DFT results

Ta2VC3 in P-3m1 | r²SCAN | electronic DOS in a window of about ±0.2 eV centered on the Fermi energy 0.398 states/eV per atom
Ca4NiFe8O17 in P1 | PBE+U | volume per atom 12 Å³/atom
InScSe3 in P63/mmc | SevenNet-0 (machine-learned potential) (remark: without LO-TO splitting) | top zone-centre optical mode 255 1/cm
ordered Ba0.5Sr0.5TiO3 in Pm, 6 GPa | BLYP | volume per atom 13 Å³/atom